First-principles data

According to LDA, rhombohedral Ca2O (R-3m, rhombohedral) (on the lattice of Ca2N) has a N(E) within ~0.2 eV of E_F of 0.702 states/eV per atom, an average Fermi velocity of 2.692 10⁵ m/s, a Drude plasma energy ħω_p averaged over directions of 2.709 eV, a basal-plane Drude plasma energy ħω_p of 2.962 eV, a ħω_p,c of 2.115 eV and a direction-averaged resistivity scaling figure of merit (ρ_0λ) of 25.09 10⁻¹⁶ Ω m². At the LDA level, tetragonal SnSiTe (P4/nmm, tetragonal) (+2.4% biaxial strain in the (001) plane) shows a N(E) within ~0.2 eV of E_F of 0.440 states/eV per atom. According to AM05, trigonal WMo2 (P-3m1, trigonal) (+3.6% biaxial strain in the (0001) plane) has a N(E) within ~0.2 eV of E_F of 0.594 states/eV per atom, an average Fermi velocity of 6.832 10⁵ m/s, a strain energy per atom of 57.39 meV per atom and a mean in-plane stress σ_∥ (positive = tensile) of 15.98 GPa. According to AM05, monoclinic Pt2PdNiSi4 (Pm, monoclinic) has a N(E) within ~0.2 eV of E_F of 0.264 states/eV per atom. At the r2SCAN level, Ta (Im-3m) (at 4 GPa) shows a N(E) within ~0.2 eV of E_F of 1.238 states/eV per atom and an average Fermi velocity of 6.272 10⁵ m/s. According to PBEsol, rhombohedral Ti2NbRu4Al (R-3m, rhombohedral) (+1.6% biaxial strain in the (11-20) plane) has a N(E) within ~0.2 eV of E_F of 0.171 states/eV per atom. According to PBE, VMoN2 (P63/mmc) (+1.6% biaxial strain in the (0001) plane, other dimensions held) has a N(E) within ~0.2 eV of E_F of 0.331 states/eV per atom, a strain energy per atom of 10.98 meV per atom and a mean in-plane stress σ_∥ (positive = tensile) of 11.54 GPa. According to rSCAN, tetragonal HfWO4 (P4/mmm, tetragonal) (+3% biaxial strain in the (110) plane) has a N(E) within ~0.2 eV of E_F of 0.786 states/eV per atom.